Simulation summary

HfZr3Nb4N4 [I4mm] was studied in PBEsol, where its density of states within about 0.4 eV of the Fermi level equals 0.491 states/eV per atom, its shear modulus (Hill average) equals 103.5 GPa, its Young's modulus (Hill average) equals 268.1 GPa, its elastic constant C11 equals 383.7 GPa, its elastic constant C12 equals 112.1 GPa and its elastic constant C13 equals 141.8 GPa. Measurements on Al2O3 (phase not stated) find a band gap of 9.0 eV. Al2O3 [P63/mmc] was studied in r²SCAN0, where its calculated band gap equals 7.5 eV. Within SevenNet-0 (machine-learned potential), ordered MgS0.8Te0.2 [I-4m2] is found to have a lowest optical phonon at the zone centre (negative if imaginary) of 47.26 cm⁻¹. molybdenum monocarbide [Cmcm] was studied in PBEsol, where its density of states within about 0.2 eV of the Fermi level equals 0.487 states/eV per atom and its mean Fermi velocity equals 5.920 10⁵ m/s.